{"compound": "RuCpEt(CO)2 adsorbed on α-cristobalite SiO2(101) with 2.4 OSiMe3 and 2.4 OH per nm²", "system": "coverage 0.61 per nm², intact", "method": "r2SCAN+rVV10", "remark": "one of several forms of this termination", "minimum H-bond length, surface O-H···O (H···acceptor distance) [angstrom]": 2.01, "largest-magnitude change in C-C bond length on adsorption (signed) [angstrom]": 0.022, "largest Δd(Ru-C) on adsorption [angstrom]": 0.014}
{"compound": "a bilayer of WSSe (Se-W-S from the bottom) on MoSSe (Se-Mo-S from the bottom) in AbA CbC stacking", "system": "sites lettered from the bottom, anions in capitals, strained to a common lattice", "method": "optB86b-vdW", "remark": "not checked against measurements; sensitive to the choice of valence shells", "total energy relative to the AbA BaB configuration [meV per unit cell]": 20.12, "vertical separation between the closest atomic planes of neighboring layers [angstrom]": 3.197}
{"compound": "titanium disilicide (TiSi2)", "space_group": "Fddd", "system": "O interstitial migration, with a the shortest axis and c the longest", "method": "r2SCAN+rVV10 on rescaled r2SCAN geometries", "remark": "not checked against measurements; reaching this path from the most stable site may cost more", "activation energy for migration in the (010) plane neglecting zero-point energy [eV]": 0.55, "ZPE-corrected (010) in-plane migration barrier (ZPE from r2SCAN) [eV]": 0.53}
{"compound": "reaction (Cp)* → CHCHCHCHCH* on Co/Si-terminated CoSi(100)", "method": "rev-vdW-DF2", "remark": "the barrier may be too low, as DFT didn't follow the whole path", "dTS(C–C) of the breaking bond [angstrom]": 2.30, "magnitude of the TS imaginary frequency with the slab atoms held fixed [cm-1]": 202, "q_ads(TS), net Bader charge [e]": -1.01, "zero-point energy contribution to the forward activation barrier [eV]": -0.10}
{"compound": "β-trisilicon tetranitride", "space_group": "P63/m", "system": "Li at an interstitial site", "method": "DD-RSH-CAM", "remark": "a lower state may be missing; a further charge may be stable; this method missed its lab check", "most positive stable charge state [e]": 1, "lower limit of the stable charge states [e]": 0.00}
{"compound": "Si dangling bond with three C neighbors and an added F atom near the 4H-SiC(11-20)/SiO2 interface", "system": "0.8 Å into the 4H-SiC from interface 2", "method": "HSE06", "remark": "one site in one model; the site was built around H, so may be tight; a lower structure may be missing; not checked against measurements", "F binding energy at fixed charge state q = 0 (free-atom reference, positive = bound) [eV]": 5.85, "binding energy relative to an isolated F atom (positive if bound) with the Fermi level at the 4H-SiC valence band maximum [eV]": 4.16, "binding energy relative to an isolated F atom with the Fermi level at midgap of 4H-SiC (positive = bound) [eV]": 5.73, "E_bind(F) (isolated-atom reference, exothermic positive, EF = E_CBM of 4H-SiC) [eV]": 5.66}
{"compound": "CaCu5-type LaCu5", "system": "r2SCAN structure", "method": "PBEsol + Boltzmann transport with a constant mean free path", "remark": "the same calculation in r2SCAN missed its lab check; a component's sign depends on the scattering that is assumed; so anisotropic that a polycrystal's value can lie far from the mean", "ordinary Hall effect (OHE) coefficient in a weak a-axis magnetic field at 295 K (negative for electrons) [×10⁻¹⁰ m³/C]": -0.639, "ordinary weak-field Hall coefficient at 295 K with the field along the c axis (negative for electron-like carriers) [×10⁻¹⁰ m³/C]": -7.73, "directional mean of the ordinary Hall coefficient for ωcτ ≪ 1 at 295 K (RH < 0 for electrons) [×10⁻¹⁰ m³/C]": -3.00}
{"compound": "TiBr4 adsorbed on the hydroxylated (0001) surface of α-Al2O3, with 15.3 bridging OH groups per nm²", "system": "coverage 0.73 per nm², intact", "method": "ωB97M-V//r2SCAN+rVV10", "remark": "not checked against measurements", "adsorption energy (negative if bound) [eV]": -1.62}
{"compound": "an SnS-type monolayer of GeS", "system": "at -2% biaxial strain, in a form with the cell's two metals shifted opposite ways, on the polar form's lattice", "method": "r2SCAN+rVV10", "remark": "not checked against measurements; the gap closes away from the polar form, so it's sensitive to the k-mesh", "energy relative to the polar phase [meV per 4-atom cell]": 253.23}
{"compound": "amorphous In-Ga-O with In:Ga = 3:1", "system": "In atom (with a share of the trapped electrons; neighbours O at 2.07, 2.14 and 2.15 Å; nearest metal In at 2.87 Å; 1.81 Å from the defect) at an O vacancy (charge 0; the missing O was bonded to 4 In; nearest metals In at 1.8 Å, In at 2.2 Å, In at 2.3 Å, In at 2.4 Å and Ga at 3.6 Å)", "method": "r2SCAN", "remark": "a learned potential made the glass", "defect-induced increase in the s-electron population of the atom's sphere": 0.12}
{"compound": "Sn–O bond cleavage in Sn(OH)3-OSn(OH)3 (SnO2 cluster model) by HF2⁻ and NH4⁺ in aqueous solution", "system": "3 further explicit waters, etchant at 1 mol/L, its parts already together, a path on which the metal first binds the new group", "method": "LC-ωPBE-D3(BJ)/SMD//B3LYP-D4", "remark": "this method missed its lab check; includes the metal's uptake of water; the metal may hold too few waters; forms with a further bridge, which can be much lower, were left out", "ΔG of the product complex vs. separated reactants (25 °C) [kJ/mol]": -95.1}
{"compound": "iridium (Ir)", "space_group": "Fm-3m", "system": "in hydrostatic tension", "method": "r2SCAN", "remark": "not checked against measurements; approximate; only a few wavevectors were tested", "true stress at the onset of the first instability (soft phonon mode) [GPa]": 45.2, "mean linear engineering strain at the first instability [%]": 7.1}
{"compound": "amorphous oxide with a metal composition of In:Ga:Zn = 1:1:2", "system": "In atom (with a share of the trapped electrons; neighbours O at 2.07, 2.27, 2.28 and 2.32 Å; nearest metal Zn at 2.56 Å; 1.97 Å from the defect) at an O vacancy holding one H (charge -1; as H on metal; the missing O was bonded to 1 In and 2 Zn; nearest metals Zn at 1.6 Å, Zn at 1.9 Å, In at 2.0 Å, Zn at 3.0 Å and Zn at 3.1 Å)", "method": "LAK ΔSCF on r2SCAN geometries", "remark": "not checked against measurements; a learned potential made the glass; it may ionize in a larger cell; metals trap two of the electrons, and in HSE06 such forms are almost never as stable as charge +1; without the cell's charged background, about 0.2 eV higher per unit of positive charge", "core-electron binding energy shift ΔCEBE of In 3d from the In mean in the defect-free film [eV]": -0.74}
{"compound": "dissociation step *CC(O)O → *CO2 + *C on the (10-15) facet of Ru", "method": "rev-vdW-DF2", "remark": "not checked against measurements", "ΔE of reaction with adsorbates at infinite separation [eV]": 0.08}
{"compound": "bare monoclinic HfO2(001)", "system": "etch step CF4(g) → CF3 (on 1 Hf and 1 O) + F (on 2 Hf) (CF4 breaking its C-F bond), 1.06 nm² cell", "method": "r2SCAN+rVV10", "remark": "not checked against measurements; the surface is metastable, as it has a lower form", "energy of adsorption before the reaction step (negative if bound) [eV]": -0.39, "reaction energy referenced to the separated reactants [eV]": -3.05}
{"compound": "single Zn dopant replacing a host atom 1.2 Å under the Rh(110) surface", "method": "rev-vdW-DF2", "remark": "this method missed its lab check on pure metals", "Zn-for-Rh substitution energy vs. solid zinc and rhodium [eV]": -0.68, "solute segregation energy (zero at the corresponding site 5.2 Å deep, negative where this site is more stable) [eV]": -0.21}
{"compound": "(01-12) surface of InF3", "system": "reaction In(hfac)2* + F* + Hhfac(g) → In(hfac)3* + HF(g) at a top In atom (originally bonded to 6 F), 1.17 nm² cell", "method": "r2SCAN+rVV10", "remark": "not checked against measurements; a state may be metastable; crowded by its periodic images", "reaction energy for uptake of the ligand [eV]": 0.16}
{"compound": "Ga2O3 (amorphous)", "system": "O atom (bonded to 3 Ga; 3.62 Å from the defect) at interstitial H (charge -1; as a hydroxyl; nearest metals Ga at 2.4 Å, Ga at 2.4 Å, Ga at 2.8 Å, Ga at 3.0 Å and Ga at 3.3 Å)", "method": "HSE06 on r2SCAN geometries", "remark": "such values missed their lab check; a learned potential made the glass; metals trap two of the electrons, and in HSE06 such forms are almost never as stable as charge +1; includes a lasting rearrangement of the glass", "C_Q(¹⁷O) [MHz]": 5.81}
{"compound": "reaction of HF2⁻(aq) with the low-k SiOCH model cluster Si(OSiH3)(CH3)2-OSiH3 that cleaves the Si–O bond", "system": "3 further explicit waters, etchant at 1 mol/L, associative path", "method": "r2SCAN-D4/SMD//B3LYP-D4", "remark": "this method missed its lab check; the change with temperature is unreliable", "log₁₀(k_TST/s⁻¹) per bond (80 °C, [etchant] = 1 M)": 0.0}
{"compound": "gas-phase dissociation GaCl2(dmae)⁻ (rearranged) → GaCl(dmae) + Cl⁻", "system": "dmae: 2-dimethylaminoethoxo", "method": "ωB97M-V//ωB97X-D3(BJ)", "remark": "not checked against measurements", "energy change on dissociation at 0 K [eV]": 1.39}
{"compound": "polar o-Hf0.5Zr0.5O2 with 6.25% of the cations replaced by Pb and 3.12% of the O sites left vacant as compensation", "system": "stress-free, one quasi-random Hf15Zr15Pb2O62 cell, uniform polarization reversal with oxygen crossing the cation planes, through Pbcm", "method": "r2SCAN", "remark": "the same calculation in r2SCAN+rVV10 missed its lab check; real films switch at far lower fields", "ideal coercive field from the steepest point of the switching energy profile, forward [MV/cm]": 15.9, "intrinsic Ec from the steepest slope of the path (backward) [MV/cm]": 15.9}
{"compound": "fluorite-type cobalt disilicide", "space_group": "Fm-3m", "method": "r2SCAN", "remark": "not checked against measurements", "product of bulk resistivity and electron mean free path, ρ₀λ, for constant mean free path [×10⁻¹⁶ Ω m²]": 9.33}
{"compound": "amorphous InGaZnO4", "system": "O atom (of a hydroxyl; neighbours Zn at 1.94 Å (which has 4 O), In at 2.14 Å (6 O), Zn at 2.14 Å (5 O); H at 0.986 Å; 0.99 Å from the defect) at interstitial H (charge +1; as a hydroxyl; nearest metals In at 2.4 Å, Zn at 2.5 Å, Zn at 2.6 Å, In at 2.6 Å and Ga at 2.7 Å)", "method": "HSE06 ΔSCF on r2SCAN geometries", "remark": "a learned potential made the glass; without the cell's charged background, about 0.2 eV higher per unit of positive charge", "core-electron binding energy shift ΔCEBE of O 1s from the O mean in the defect-free film [eV]": 1.65}
{"compound": "hydroxylated monoclinic ZrO2 (-111) surface with a bridging OH density of 4.5 nm⁻²", "system": "reaction MoCl5 → MoCl4* + Cl* at a full inhibitor layer of acetic acid (bound by AcOH + OH* → C2H3O2* + H2O; 4.5 per nm²), 1.33 nm² cell, gas at 10 Pa", "method": "transition-state theory on r2SCAN+rVV10", "remark": "not checked against measurements; a higher saddle may lie on the way; a surface atom is drawn up, over an unknown barrier; an unconfirmed saddle; other bonds change too; with estimated vibrations", "common logarithm of the rate coefficient for the reverse process (per second) at 400 °C": -1.5}
{"compound": "gas-phase reaction SnH2(PMe3) → SnH2 + PMe3", "method": "a collision-limit estimate on r2SCAN-D4//PBE0-D3(BJ)", "remark": "not checked against measurements", "log10 of the upper limit to the high-pressure-limit rate constant (s⁻¹) at 200 °C": 2.6, "log10 of the upper limit to the high-pressure-limit rate constant (s⁻¹) at 300 °C": 5.1, "log10 of the upper limit to the high-pressure-limit rate constant (s⁻¹) at 400 °C": 6.8}
{"compound": "Si2=N• dangling bond near the Si2N2O/Si(001) interface", "system": "0.9 Å into the amorphous Si2N2O from interface 1, total charge 0, reaction: N• + H2 → N-H + H", "method": "LC-ωPBE", "remark": "one path at one site in one model; the dangling bond's spin starts on another atom; the released atom ends up bonded, not free; an end point may not be fully relaxed; more than one step, with one saddle converged; not checked against measurements", "forward reaction barrier [eV]": 1.08}
{"compound": "the intermediate in the aqueous cleavage of the Zr-O bond of Zr(OH)3-OZr(OH)3 (a cluster model of ZrO2) by NH3", "system": "3 further explicit waters, etchant at 1 mol/L, a path on which the metal first binds the new group; at this point: with the bond whole and a new group other than water on the metal", "method": "ωB97M-V/SMD//B3LYP-D4", "WBI of the Zr–O bond to the leaving group": 0.41, "central Zr atomic charge (IAO) [e]": 1.70, "net atomic charge of the leaving O from IAO population analysis [e]": -0.83, "WBI of the newly formed Zr–N bond": 0.31}
{"compound": "RuAl(110) (clean surface)", "system": "C atom (in C4O4W; bonded to O and W; one of 3 alike) of reacted W(CO)6 (split into C4O4W (on Al and Ru) and 2 × CO (on Ru)), coverage 1.00 per nm²", "method": "r2SCAN ΔSCF on r2SCAN+rVV10 geometries", "remark": "its lab check passed, but had no case like this; other products may be lower", "C 1s binding energy (referenced to the Fermi level, calibrated to one measured line) [eV]": 285.16}
{"compound": "niobium subnitride (Nb2N)", "space_group": "P-31m", "system": "Mo interstitial migration", "method": "RPBE on r2SCAN geometries", "remark": "not checked against measurements; a lower, disordered structure isn't counted", "migration barrier within the (001) plane [eV]": 1.24, "migration barrier in all three dimensions [eV]": 1.37, "E_sol of Mo at the highest saddle point (μ_Mo = E_bulk) [eV]": 7.71}
{"compound": "gallium monoarsenide (GaAs)", "space_group": "F-43m", "system": "(111) coherent twin boundary, a rotation twin, under 2% compressive biaxial strain in the plane", "method": "HSE06 on r2SCAN geometries", "remark": "not checked against measurements", "fault energy per unit area [mJ/m²]": 15.0}
{"compound": "gas-phase reaction AsH2(SMe) → AsH + MeSH", "method": "ωB97M-V//PBE0-D3(BJ) in PySCF", "remark": "not checked against measurements", "ΔH(298 K) of reaction [kJ/mol]": 174.1}
{"compound": "elemental silicon (Si)", "space_group": "Fd-3m", "system": "brittle cleavage along a (111) sheet of Mg solutes occupying Si lattice sites, 1.95 Mg per nm² or 1 per 4 primitive cells of the plane, neutral cell, cut between atomic planes 2.36 Å apart, with Mg in the crystal before cleaving", "method": "r2SCAN", "QTAIM atomic charge q(Mg) [e]": 1.42, "minimum Mg-Si distance [angstrom]": 2.499, "elongation along the sheet normal [angstrom]": 0.18}